{"formula": "Lu4 O2 S2 Te3", "sg": "C2, no. 5", "xc": "DFT (LDA)", "remark": "doubtful: it includes the strain energy of another functional's geometry", "mixing energy relative to Lu4Te3S4 and Lu4Te3O4 in the C2/m structure [meV atom⁻¹]": 141.1}